| crystal | symmetry | system | functional | remark | defect formation energy [eV] |
|---|---|---|---|---|---|
| Y$_{4}$PtAl$_{3}$ | Pmm2, No. 25 | neutral Al antisite on the Pt site (AlPt), vs. pure elements, 32 atoms/cell | hybrid DFT (HSE06) | doubtful: it includes the strain energy of another functional's geometry | 1.90 |
| La$_{2}$RhPdGe$_{4}$ | Pm, No. 6 | neutral La monovacancy (VLa) (next to 10 Ge, 4 Pd and 1 Rh), vs. pure elements, 32 atoms/cell | hybrid DFT (HSE06) | doubtful: it includes the strain energy of another functional's geometry | 5.01 |
| ScInAlN3 | C2/c | neutral N vacancy (site 1 of 2), 36-atom cell, from the pure elements | r²SCAN+D3(BJ) | - | 3.68 |
| La$_{3}$ScO$_{6}$ | R$\bar{3}$, No. 148 | neutral Sc monovacancy (VSc) (site 1 of 2), vs. pure elements, 40 atoms/cell | DFT (r2SCAN) | - | 14.43 |
| Ba$_{2}$MgAu$_{4}$Si$_{3}$ | P$\bar{4}$m2, No. 115 | neutral N interstitial (N$_{\mathrm{i}}$), vs. pure elements, 40 atoms/cell | DFT (r2SCAN) | - | -0.07 |
| MnS$_{2}$O$_{6}$F$_{2}$ | P$\bar{3}$, No. 147 | neutral O monovacancy (VO), vs. pure elements, 33 atoms/cell | optPBE-vdW | doubtful: it includes the strain energy of another functional's geometry | 2.29 |
| CaRuFeSi$_{2}$ | I$\bar{4}$m2, No. 119 | neutral Ru monovacancy (VRu), vs. pure elements, 25 atoms/cell | hybrid DFT (HSE06) | doubtful: it includes the strain energy of another functional's geometry | -1.96 |
| Sr$_{3}$ScTi$_{2}$O$_{9}$ | P$\bar{3}$m1, No. 164 | neutral Ti monovacancy (VTi), vs. pure elements, 30 atoms/cell | DFT (r2SCAN) | - | 18.16 |